DFT results

When polar orthorhombic (Pca21) HfO2 with La on 6.25% of the cation sites and H on 3.12% of the anion sites (stress-free, one quasi-random Hf30La2O62H2 cell, single domain, axis 1 the long one and 3 along the polarization as counted from fluorite) is calculated with DFT (PBEsol) (remark: not checked against measurements), the piezoelectric constant e33 is -1.38 C/m², the piezoelectric constant e31 is -1.57 C/m², the piezoelectric constant e32 is -1.37 C/m², the piezoelectric constant e15 is -0.25 C/m² and the piezoelectric constant e24 is 0.59 C/m². When polar o-ZrO2 co-doped on the cation sublattice with Si (3.12%) and Ti (3.12%) (unstressed, one Zr30SiTiO64 special quasi-random structure, single-domain, long axis labelled 1, positive 3 along the polarization relative to the fluorite parent phase) is calculated with r2SCAN+rVV10 (remark: not checked against measurements; the polar phase is strongly distorted; functionals disagree widely), the piezoelectric constant e33 is -2.39 C/m².